Within DFT-r2SCAN, F occupying an interstitial site at the coincidence boundary between Al3Sc(111) and Ti-terminated TiN(111) (one solute atom per 0.87 nm², matched at 1:4 surface cells, rotated by 0°, TiN strained by -3.4% and -3.4%) (remark: not checked against measurements; an idealized interface, with no sites tried inside the TiN; the conductor would break within itself first) is found to have a free-surface segregation energy from an interstitial site in bulk Al3Sc (negative if bound) (solute on the TiN fracture surface) of -3.38 eV. Within DFT-r2SCAN, interstitial B at the coincidence interface of Al3Sc(111) with Ta-terminated WC-type TaN(0001) (one solute atom per 0.87 nm², matched at 1:4 surface cells, rotated by 0°, TaN strained by -1.6% and -1.6%) (remark: not checked against measurements; an idealized interface, with no sites tried inside the TaN; the host has moments that may be an artifact; the conductor would break within itself first) is found to have a free-surface segregation energy from an interstitial site in bulk Al3Sc (negative if bound) (solute on the Al3Sc fracture surface) of -1.04 eV.